Q: What does PBEsol give for the (110) surface of chalcopyrite NaPN2 (I-42d) (8.8 Å film)?
A: The surface energy is 1.5 J/m².

Q: What does r2SCAN give for the (100) CoFe2Mn2 surface (C2/m) (11.5 Å thick layer) (remark: doubtful: it includes the strain energy of another functional's geometry)?
A: The surface energy is 1.9 J/m².

Task: estimate the LDA result for the (010) HfO4Ti surface (P21212) (10.1 Å thick layer) (remark: doubtful: it includes the strain energy of another functional's geometry).
Answer: surface energy 1.5 J/m²

Task: estimate the PBEsol result for the (0001) InO3Sc surface (R-3) (4.8 Å thick layer).
Answer: surface energy 1.3 J/m²